With r2SCAN+D3(BJ), we obtain for monoclinic AlTaSeS₃ (space group C2/m) (remark: doubtful: the cell and its end members may not have kept one structure) an energy of mixing ΔE_mix (reference states: AlTaS₄ and AlTaSe₄, both in space group P2/m) of 1.622 meV per atom.